First-principles data

We ran r2SCAN meta-GGA on Cu2Al2Se3S [C2, No. 5] (temperature: 300 K) and found that its lattice thermal conductivity κL in the a direction is 5.9 W m-1 K-1, its κL along b is 5.5 W m-1 K-1 and its lattice thermal conductivity along the c axis is 5.7 W m-1 K-1.

We ran r2SCAN+U on NiMn2O4 [Imma, No. 74] (temperature: 300 K) and found that its lattice thermal conductivity κL in the a direction is 23 W m-1 K-1, its κL along b is 18 W m-1 K-1 and its lattice thermal conductivity along the c axis is 18 W m-1 K-1.

We ran r2SCAN+rVV10 on In2Ga3As3S3 [Pmm2, No. 25] (temperature: 600 K) and found that its lattice thermal conductivity is 1.9 W m-1 K-1, its isotopically pure lattice thermal conductivity is 1.9 W m-1 K-1, its phonon thermal conductivity κph in grains of size 100 nm is 1.5 W m-1 K-1, its lattice component of thermal diffusivity is 1.1 mm²/s, its heat capacity at constant volume (Cv) is 1.66 MJ/(m³ K) and its heat-capacity-weighted anharmonic phonon linewidth as a percentage of frequency is 4.5.

We ran r2SCAN meta-GGA on Ca2CuRuO6 [P21/c, No. 14] (temperature: 300 K) and found that its lattice thermal conductivity is 4.7 W m-1 K-1, its isotopically pure lattice thermal conductivity is 4.7 W m-1 K-1, its phonon thermal conductivity κph in grains of size 100 nm is 3.6 W m-1 K-1, its lattice component of thermal diffusivity is 1.6 mm²/s, its heat capacity at constant volume (Cv) is 2.99 MJ/(m³ K) and its heat-capacity-weighted anharmonic phonon linewidth as a percentage of frequency is 2.6.

We ran r2SCAN meta-GGA on Mg2GaVO6 [R3, No. 146] (temperature: 300 K) and found that its lattice thermal conductivity κL in the a direction is 3.9 W m-1 K-1, its κL along b is 3.9 W m-1 K-1 and its lattice thermal conductivity along the c axis is 4.0 W m-1 K-1.

When RbSmP4O12 [C2/c, No. 15] (temperature: 300 K) is calculated with r2SCAN meta-GGA, the lattice thermal conductivity κL in the a direction is 1.5 W m-1 K-1, the κL along b is 1.4 W m-1 K-1 and the lattice thermal conductivity along the c axis is 1.2 W m-1 K-1.

We ran r2SCAN+U on Ca3Cr2Ti3O12 [Ia-3d, No. 230] (temperature: 300 K) and found that its lattice thermal conductivity is 5.1 W m-1 K-1, its isotopically pure lattice thermal conductivity is 5.4 W m-1 K-1, its phonon thermal conductivity κph in grains of size 100 nm is 3.6 W m-1 K-1, its lattice component of thermal diffusivity is 2.0 mm²/s, its heat capacity at constant volume (Cv) is 2.57 MJ/(m³ K) and its heat-capacity-weighted anharmonic phonon linewidth as a percentage of frequency is 1.6.

When Ca2P2S6 [P21/c, No. 14] (temperature: 600 K) is calculated with r2SCAN meta-GGA, the lattice thermal conductivity κL in the a direction is 0.80 W m-1 K-1, the κL along b is 0.82 W m-1 K-1 and the lattice thermal conductivity along the c axis is 0.75 W m-1 K-1.

We ran r2SCAN meta-GGA on EuBi2O4I [P4/mmm] (at 300 K) and found that its lattice thermal conductivity is 6.5 W m-1 K-1, its isotopically pure lattice thermal conductivity is 6.5 W m-1 K-1, its phonon thermal conductivity κph in grains of size 100 nm is 4.9 W m-1 K-1, its lattice component of thermal diffusivity is 3.4 mm²/s, its heat capacity at constant volume (Cv) is 1.91 MJ/(m³ K) and its heat-capacity-weighted anharmonic phonon linewidth as a percentage of frequency is 2.5.

We ran r2SCAN meta-GGA on RhAsS [Pca21, No. 29] (temperature: 600 K) and found that its lattice thermal conductivity κL in the a direction is 13 W m-1 K-1, its κL along b is 12 W m-1 K-1 and its lattice thermal conductivity along the c axis is 14 W m-1 K-1.

We ran r2SCAN meta-GGA on La6UO12 [R-3, No. 148] (temperature: 300 K) and found that its lattice thermal conductivity is 4.4 W m-1 K-1, its isotopically pure lattice thermal conductivity is 4.4 W m-1 K-1, its phonon thermal conductivity κph in grains of size 100 nm is 2.9 W m-1 K-1, its lattice component of thermal diffusivity is 2.1 mm²/s, its heat capacity at constant volume (Cv) is 2.11 MJ/(m³ K) and its heat-capacity-weighted anharmonic phonon linewidth as a percentage of frequency is 2.4.

When Na3IrO4 [Cmmm, No. 65] (temperature: 600 K) is calculated with r2SCAN meta-GGA, the lattice thermal conductivity κL in the a direction is 2.1 W m-1 K-1, the κL along b is 2.5 W m-1 K-1 and the lattice thermal conductivity along the c axis is 6.8 W m-1 K-1.

When wurtzite MgTe (temperature: 300 K) is calculated with r2SCAN+rVV10, the lattice thermal conductivity κL in the a direction is 13 W m-1 K-1, the κL along b is 13 W m-1 K-1 and the lattice thermal conductivity along the c axis is 15 W m-1 K-1.

We ran r2SCAN+rVV10 on ZrTe5 [Cmcm, No. 63] (temperature: 600 K) and found that its lattice thermal conductivity κL in the a direction is 1.8 W m-1 K-1, its κL along b is 0.34 W m-1 K-1 and its lattice thermal conductivity along the c axis is 0.91 W m-1 K-1.

When ScGaTeO6 [P-31c, No. 163] (temperature: 300 K) is calculated with r2SCAN meta-GGA, the lattice thermal conductivity κL in the a direction is 12 W m-1 K-1, the κL along b is 12 W m-1 K-1 and the lattice thermal conductivity along the c axis is 9.6 W m-1 K-1.

When Co2(AsO4)Cl [P21/m, No. 11] (temperature: 600 K) is calculated with r2SCAN+U, the lattice thermal conductivity κL in the a direction is 2.3 W m-1 K-1, the κL along b is 2.5 W m-1 K-1 and the lattice thermal conductivity along the c axis is 1.5 W m-1 K-1.